{"compound": "SrNbO3", "space_group": "Imma", "method": "DFT-r2SCAN", "density of states within about 0.2 eV of the Fermi energy [states/eV per atom]": 0.245}
{"compound": "HfMoN₂", "space_group": "P4/mmm", "method": "DFT (LDA)", "density of states within about 0.2 eV of the Fermi energy [states/eV per atom]": 0.646, "mean carrier speed at the Fermi energy [10⁵ m/s]": 4.973}
{"compound": "FePtPdNi", "space_group": "Pmmm", "system": "uniaxial strain ∥ [001]: +1%", "method": "DFT-PBEsol", "density of states within about 0.2 eV of the Fermi energy [states/eV per atom]": 0.821, "mean carrier speed at the Fermi energy [10⁵ m/s]": 3.067, "DOS spin polarization near EF [%]": -57.59, "maximum spin magnetic moment on a single atom [Bohr magnetons]": 3.282}
{"compound": "FeB-type hafnium monosilicide", "method": "LDA (VWN)", "density of states within about 0.2 eV of the Fermi energy [states/eV per atom]": 0.225}
{"compound": "Ba₂InVO₆", "space_group": "P4/mmm", "method": "r2SCAN+rVV10", "density of states within about 0.2 eV of the Fermi energy [states/eV per atom]": 0.076}
{"compound": "antiperovskite La₃InN", "space_group": "Pm3̄m", "system": "-2% equibiaxial strain in (001)", "method": "DFT-r2SCAN", "density of states within about 0.2 eV of the Fermi energy [states/eV per atom]": 0.440, "strain-induced change in total energy [meV per atom]": 10.87, "mean biaxial stress (tension positive) [GPa]": -3.281}
{"compound": "beta-CoGa", "method": "DFT-PBE", "density of states within about 0.2 eV of the Fermi energy [states/eV per atom]": 0.625, "mean carrier speed at the Fermi energy [10⁵ m/s]": 2.517}
{"compound": "L12 Pt3Mn", "space_group": "Pm-3m", "method": "DFT-PBE", "density of states within about 0.2 eV of the Fermi energy [states/eV per atom]": 0.802, "DOS spin polarization near EF [%]": 22.36, "maximum spin magnetic moment on a single atom [Bohr magnetons]": 3.773, "experiment": "ordered moment = 3.6 μB (for Mn)"}
{"compound": "CoNiGeSi", "space_group": "Pmc2₁", "system": "uniaxial strain ∥ [100]: -4.5%", "method": "DFT-r2SCAN", "density of states within about 0.2 eV of the Fermi energy [states/eV per atom]": 0.341}
{"compound": "lithium osmate", "space_group": "R3̄c", "system": "-1.5% equibiaxial strain in (0001)", "method": "DFT (LDA)", "density of states within about 0.2 eV of the Fermi energy [states/eV per atom]": 0.544}
{"compound": "ScFe₅", "space_group": "P6/mmm", "method": "DFT (LDA)", "density of states within about 0.2 eV of the Fermi energy [states/eV per atom]": 1.028, "DOS spin polarization near EF [%]": -1.33, "maximum spin magnetic moment on a single atom [Bohr magnetons]": 1.860}
{"compound": "InGa2Bi3", "space_group": "P3m1", "system": "+1.6% biaxial strain in the (0001) plane", "method": "DFT-r2SCAN", "density of states within about 0.2 eV of the Fermi energy [states/eV per atom]": 0.078}
{"compound": "β-NiZn", "space_group": "Pm3̄m", "method": "DFT (LDA)", "density of states within about 0.2 eV of the Fermi energy [states/eV per atom]": 0.556, "mean carrier speed at the Fermi energy [10⁵ m/s]": 5.002}
{"compound": "PtAuSn₂", "space_group": "P3̄m1", "method": "DFT-r2SCAN", "density of states within about 0.2 eV of the Fermi energy [states/eV per atom]": 0.453, "mean carrier speed at the Fermi energy [10⁵ m/s]": 7.680}
{"compound": "TiVCN", "space_group": "R3m", "system": "on the lattice of TiNbCN", "method": "DFT (LDA)", "density of states within about 0.2 eV of the Fermi energy [states/eV per atom]": 0.493, "mean carrier speed at the Fermi energy [10⁵ m/s]": 3.735}
{"compound": "CoNi₂Cu₂", "space_group": "R3̄m", "method": "revPBE", "density of states within about 0.2 eV of the Fermi energy [states/eV per atom]": 1.012, "DOS spin polarization near EF [%]": -66.22, "maximum spin magnetic moment on a single atom [Bohr magnetons]": 1.770}
{"compound": "PdPt₂NiSi₄", "space_group": "Pm", "system": "under an applied pressure of 2 GPa", "method": "LAK", "density of states within about 0.2 eV of the Fermi energy [states/eV per atom]": 0.252}
{"compound": "CrCoCuPb", "space_group": "F4̄3m", "method": "WC", "remark": "doubtful", "density of states within about 0.2 eV of the Fermi energy [states/eV per atom]": 1.311, "mean carrier speed at the Fermi energy [10⁵ m/s]": 2.152, "DOS spin polarization near EF [%]": 56.54, "maximum spin magnetic moment on a single atom [Bohr magnetons]": 3.164}
{"compound": "C15 YRh₂", "system": "-1.5% equibiaxial strain in (001)", "method": "DFT-PBEsol", "remark": "doubtful: the k-mesh, or the interpolation on it, may be too coarse", "density of states within about 0.2 eV of the Fermi energy [states/eV per atom]": 0.552}
{"compound": "Ag2PdSn", "space_group": "Pmm2", "method": "PW91", "density of states within about 0.2 eV of the Fermi energy [states/eV per atom]": 0.365}
{"compound": "TiW₂", "space_group": "Fmmm", "method": "DFT-PBE", "density of states within about 0.2 eV of the Fermi energy [states/eV per atom]": 0.977, "mean carrier speed at the Fermi energy [10⁵ m/s]": 4.662}
{"compound": "AgAuB2C2", "space_group": "P-3m1", "system": "-3% biaxial strain in the (0001) plane", "method": "r2SCAN+rVV10", "density of states within about 0.2 eV of the Fermi energy [states/eV per atom]": 0.226}
{"compound": "PtNiGeSi", "space_group": "Pmn2₁", "method": "DFT-PBE", "density of states within about 0.2 eV of the Fermi energy [states/eV per atom]": 0.260}
{"compound": "Hf₄VC₅", "space_group": "I4/mmm", "method": "DFT-PBE", "density of states within about 0.2 eV of the Fermi energy [states/eV per atom]": 0.279}